Computed values

Task: estimate the DFT-r2SCAN result for Ni4Pt5Co4 (P-1).
Answer: density of states within about 0.4 eV of the Fermi level 0.856 states/eV per atom, spin polarisation near the Fermi level -61.66 % and largest spin moment on one atom 2.091 μB

Task: estimate the DFT-HSE06 result for an arsenic atom occupying a tellurium lattice site (site 8 of 8) in MoTiW2Te8 (P3m1) (1 of 24 replaced).
Answer: density of states within about 0.4 eV of the Fermi level 0.200 states/eV per atom

Q: What does DFT-PBEsol give for an iron atom occupying a tin lattice site in SnAu5 (R32) (1 of 4 replaced) (remark: doubtful)?
A: The density of states within about 0.4 eV of the Fermi level is 0.425 states/eV per atom and the net spin moment of the cell is 3.333 μB.

Q: What does DFT-PBEsol give for Cd substituting for In in Yb2Pd2In (P4/mbm) (1 in 6) (remark: doubtful)?
A: The density of states within about 0.4 eV of the Fermi level is 0.360 states/eV per atom.